| crystal | case | theory | remark | result |
|---|---|---|---|---|
| Y–Ta pair (neutral atoms, isolated) | lowest-energy spin-unrestricted solution found | scalar-relativistic Hartree-Fock | unlike r2SCAN's | net number of unpaired electrons at 2.2 Å 6 |
| Mg_Al substitutional defect at the 180° DW on (10-10) in wz-AlN | zigzag inversion domain wall IDB*, defect charge -1, one defect in every 185 Å² of wall plane, wall held planar throughout its motion | LDA on r²SCAN+rVV10 geometries | not checked against measurements; uncorrected for its images' field, which can attract the wall | barrier to the wall stepping through the defect in the more favourable direction 5.431 eV; energy barrier for the domain wall to step through the defect in the harder direction 5.635 eV; highest overall energy barrier for domain-wall motion past the defect in the easier direction 5.881 eV; overall migration barrier of the domain wall past the defect in the harder direction 5.881 eV |